VTcF6 [R-3] | HSE | mean atomic volume 14.8 A^3/atom
FeCl4 [Cmmm] | r2SCAN+rVV10 | mean atomic volume 22.9 A^3/atom